{"compound": "tetragonal CoNiAl₂", "space_group": "P4/mmm", "system": "-1.2% biaxial strain in the (110) plane", "method": "DFT-PBE", "volume per atom [Å³ per atom]": 11.8}
{"compound": "SiC", "space_group": "Imm2", "method": "DFT-PBE", "unit cell dimension a [Å]": 3.027, "cell parameter along the b axis [Å]": 3.107, "c [Å]": 22.79, "density ρ [g/cm3]": 3.107, "mean nearest-neighbour distance [Å]": 1.854, "closest interatomic contact involving silicon [Å]": 1.868, "experiment": "SiC (2H wurtzite, P63mc): density 3.2 g/cm³ (single crystal, X-ray density, X-ray diffraction)"}